{"formula": "CuPt-ordered InGaAs2", "sg": "R3m", "case": "+1.6% biaxial strain in the (0001) plane", "xc": "PET-OMat-S (machine-learned potential)", "lowest zone-center optical phonon frequency (negative if imaginary) [cm-1]": 44.15}
{"formula": "tetragonal ZnSnSb₂", "sg": "I4̄2d", "case": "under 4 GPa", "xc": "PBEsol", "lowest zone-center optical phonon frequency (negative if imaginary) [cm-1]": 26.79}
{"formula": "WAsBr", "case": "isolated sheet", "xc": "PET-OMAD-S (machine-learned potential)", "lowest zone-center optical phonon frequency (negative if imaginary) [cm-1]": 135.7}
{"formula": "triclinic CuFeRh₂F₁₂", "sg": "P1̄", "xc": "PET-OMat-S (machine-learned potential)", "lowest zone-center optical phonon frequency (negative if imaginary) [cm-1]": 99.52}
{"formula": "Ti", "sg": "P6/mmm", "xc": "PBE", "lowest zone-center optical phonon frequency (negative if imaginary) [cm-1]": 136.4}
{"formula": "cubic SnSiO₄", "sg": "F4̄3m", "xc": "PBEsol", "lowest zone-center optical phonon frequency (negative if imaginary) [cm-1]": -117.5, "mean high-frequency relative permittivity": 2.234}
{"formula": "orthorhombic SiSn", "sg": "Fmmm", "case": "(010) biaxial strain, ε = -2.4%", "xc": "rSCAN", "lowest zone-center optical phonon frequency (negative if imaginary) [cm-1]": 76.67}
{"formula": "hexagonal SiGe₃", "sg": "P6̄m2", "xc": "Tersoff (force field)", "lowest zone-center optical phonon frequency (negative if imaginary) [cm-1]": 76.30}
{"formula": "hcp Pd", "sg": "P6₃/mmc", "xc": "GFN1-xTB (tight binding)", "lowest zone-center optical phonon frequency (negative if imaginary) [cm-1]": 60.39}
{"formula": "rhombohedral BAlSb₂", "sg": "R3m", "xc": "PBEsol", "lowest zone-center optical phonon frequency (negative if imaginary) [cm-1]": 55.08}
{"formula": "orthorhombic MgZnF₄", "sg": "Cmmm", "xc": "LDA", "lowest zone-center optical phonon frequency (negative if imaginary) [cm-1]": -53.84}
{"formula": "P", "case": "sheet, -1.6% biaxial strain in its plane", "xc": "SevenNet-l3i5 (machine-learned potential)", "lowest zone-center optical phonon frequency (negative if imaginary) [cm-1]": 139.5}
{"formula": "anatase-type ZrO₂", "case": "lattice fixed to that of SnO₂", "xc": "PET-OMAD-S+D3(BJ) (machine-learned potential)", "lowest zone-center optical phonon frequency (negative if imaginary) [cm-1]": 128.2}
{"formula": "monoclinic Al₃As₂Sb", "sg": "Pm", "xc": "MACE-MPA-0+D3(BJ) (machine-learned potential)", "lowest zone-center optical phonon frequency (negative if imaginary) [cm-1]": 55.12}
{"formula": "rhombohedral Nb₂Ge₃C₅", "sg": "R3m", "xc": "PET-OMAD-S (machine-learned potential)", "lowest zone-center optical phonon frequency (negative if imaginary) [cm-1]": 65.23}
{"formula": "ceria (CeO2)", "sg": "Fm-3m", "xc": "PBEsol", "lowest zone-center optical phonon frequency (negative if imaginary) [cm-1]": 283.3}